DFT results

tetragonal GdSbO₄ (I4₁/a, no. 88) by HSE06 hybrid DFT (remark: doubtful) => harmonic mean of the directional hole effective masses 1.290 m_0
trigonal LaPtSbO₆ (P312, no. 149) by vdW-DF-C09 => calculated electronic band gap 2.26 eV
Cs2KRbMg2Cd2Sb4 (Fmm2), +2.4% uniaxial strain along [100], other dimensions held by LAK => calculated smallest valence-to-conduction band gap at the same k-point 0.595 eV
tetragonal Sb₃Se₃O₂ (I4/mmm, no. 139) by MACE-MPA-0+D3(BJ) (machine-learned potential) (remark: without LO-TO splitting) => highest optical phonon frequency at Γ 346 cm-1
orthorhombic GdCoPbSi₂ (Ama2, no. 40) by DFT (PBEsol) => mass density 8.678 g/cc, average distance from each atom to its closest neighbor 2.449 Å, unit cell dimension a 6.106 Å, cell length b 6.162 Å, unit cell dimension c 9.755 Å
Pt7Ni (Fm-3m), -3% uniaxial strain along [111] by DFT (PBEsol) => DOS within ~0.2 eV of EF 1.610 states/eV per atom, spin polarisation near the Fermi level -25.25 %, maximum site-projected spin moment 0.887 μB, E_strain 10.94 meV atom⁻¹, axial stress under uniaxial loading (tensile positive) -8.397 GPa
cubic TiV₂Cr (Fm-3m, no. 225) by DFT (PBEsol) => cell volume per atom 13.1 Å³/atom
hexagonal InBi₂ (P6/mmm, no. 191), +1.6% strain along [1-100], no Poisson relaxation by r2SCAN meta-GGA => DOS within ~0.2 eV of EF 0.503 states/eV per atom